DFT results

| formula | space group | system | method | remark | calculated band gap [eV] |
|---|---|---|---|---|---|
| V3Cr3Ge2 | Pmm2 | +4.5% shear strain between [010] and [001] | LAK | - | 0.00 |
| PbFI | - | atomically thin sheet, εyy = +2%, other strain components zero, y in-plane and ⊥ shortest lattice vector | PBEsol | - | 2.20 |
| Li2MgSiS4 | C2 | - | vdW-DF3-opt1 | - | 3.37 |
| ScSe2 | C2/m | - | WC | doubtful: the gap is so narrow that the bands may be crossed or inverted | 0.06 |
| Zn2PbCs2S4 | C2/m | (001) plane strained biaxially by +1.6%, remaining dimensions unchanged | HSE06 | - | 2.33 |
| Mo5Ti3 | Im-3m | in the V3Mo5 lattice | r2SCAN | - | 0.00 |
| Ga2Ca2O5 | Ima2 | biaxial ε∥ = -1%, (001) plane | HSEsol | - | 4.03 |
| ZnCd3Se2Te2 | R3m | - | HSE06 | - | 1.17 |